{"formula": "vanadium dioxide", "sg": "I4₁/amd, No. 141", "xc": "PET-OMat-S (machine-learned potential)", "E − E_fluorite [meV per atom]": -154.5}